Computed values

crystal	symmetry	system	functional	remark	result
rutile-type WO₂	-	-	PBEsol	doubtful	density of states within about 0.2 eV of the Fermi energy 0.247 states/eV per atom
ReMo₂WS₈	P3m1, #156	(0001) in-plane biaxial strain of -1%	optB88-vdW	-	density of states within about 0.4 eV of the Fermi energy 0.245 states/eV per atom; maximum atom-resolved spin moment 0.002 μB
ScGeSbTe₄	R3m, #160	(0001) in-plane biaxial strain of +2%	r2SCAN+rVV10	-	atomic volume 30.7 Å3/atom
InGa2Bi3	I-4m2	-	PBE	-	a-axis length 4.652 Å; c-axis lattice parameter 19.81 Å; ρ_calc 6.826 g/cm3; mean NN distance 2.831 Å; minimum distance from In to its nearest neighbors 2.938 Å; maximum distance from In to its first-shell neighbors 2.938 Å
TaTiC₂	Pmmn, #59	under uniaxial strain of +2.4% in the [100] direction	r²SCAN	-	atomic volume 10.8 Å3/atom
BiInSe2Te	R3m	-	PBE0	-	calculated bandgap 1.28 eV
AlBe	P6̄m2, #187	-	SevenNet-0 (machine-learned potential)	-	atomic volume 12.7 Å3/atom
B₃AlP₃Sb	Amm2, #38	-	PBE	without LO-TO splitting	ω_max(Γ) 667 cm^-1
SnSi₂	P6/mmm, #191	-	PBE	doubtful: it includes the strain energy of another functional's geometry	ΔE relative to P3̄m1 232.0 meV per atom
AlB2-type NbB₂	P6/mmm, #191	-	PBE	-	atomic volume 9.3 Å3/atom
ordered YSc₀.₅Ga₀.₅N₂	R3̄m, #166	uniaxially strained by -4.5% along [11̄00], zero transverse strain	mBJ	-	mh* (harmonic average over directions) 0.765 mₑ
SrCaSTe	R3m	-2% uniaxial strain along [0001]	PBE	-	ΔE vs. the undeformed cell 2.258 meV per atom; axial stress under uniaxial loading (tensile positive) -1.095 GPa
TiKOSe	Pmm2, #25	(100) in-plane biaxial strain of -1.5%	PBEsol	-	a-axis length 3.517 Å; b 4.183 Å; c-axis lattice parameter 6.140 Å; ρ_calc 3.344 g/cm3; mean NN distance 2.223 Å; minimum distance from O to its nearest neighbors 1.914 Å
AlGa₄TaTi₄	C2/m, #12	under uniaxial strain of -1% in the [001] direction	SevenNet-l3i5 (machine-learned potential)	-	ΔE vs. the undeformed cell 0.312 meV per atom; axial stress under uniaxial loading (tensile positive) -0.646 GPa
ordered CdS₀.₈Te₀.₂	R3m, #160	-	PBEsol	-	ΔHf -0.55 eV atom⁻¹
Mn₂Tl₂O₃	P4₃2₁2, #96	-	r²SCAN	-	maximum atom-resolved spin moment 4.370 μB